First-principles data

Within rVV10, a sheet of InSbTe3 in Pnma (3 layers) is found to have an electron effective mass of 0.23 m₀.
Within r2SCAN+D3(BJ)+SOC, Al2AsSb in P3m1 is found to have an electron effective mass of 0.22 m₀.
ScTaCo2Bi2 in Pmn21 was studied in r2SCAN+rVV10 (remark: doubtful), where its electron effective mass equals 1.39 m₀.
Within PBEsol+D3(BJ), NaAgC2 in P4/mmm is found to have an electron effective mass of 0.37 m₀.
Within HLE17, ordered NaTaSe0.5S1.5 in P3m1 is found to have an electron effective mass of 0.64 m₀.
Within HISS, CuCdAlS3 in Cm is found to have an electron effective mass of 0.24 m₀.
InGa2Al3Sb2P4 in P1 was studied in r²SCAN (remark: doubtful), where its electron effective mass equals 0.28 m₀.
Within MS-B86bl, Mg3Te2Se in Immm (remark: doubtful) is found to have an electron effective mass of 0.24 m₀.